First-principles data

When Br on O's site in alpha-TeO2 in P41212 is calculated with DD-RSH-CAM (remark: this charge state isn't settled), the r_min(Br–Te), charge state q = +1 is 2.56 Å, the Br dopant offset from the lattice site at q = +1 is 0.35 Å, the r_min(Br–Te), charge state q = -1 is 2.59 Å, the Br dopant offset from the lattice site at q = -1 is 0.26 Å, the r_min(Br–Te), charge state q = -3 is 2.78 Å and the Br dopant offset from the lattice site at q = -3 is 0.48 Å.